rev-vdW-DF2 gives Mg2SrWO6 [No. 12] a CBM effective mass of 0.93 m_e.

r²SCAN predicts that Ra2YAsO6 [No. 225] (remark: doubtful) has a CBM effective mass of 0.54 m_e.

rev-vdW-DF2 predicts that ScSI [No. 166] has a CBM effective mass of 2.04 m_e.

WC gives Al3As2Sb [P3m1] a CBM effective mass of 0.09 m_e.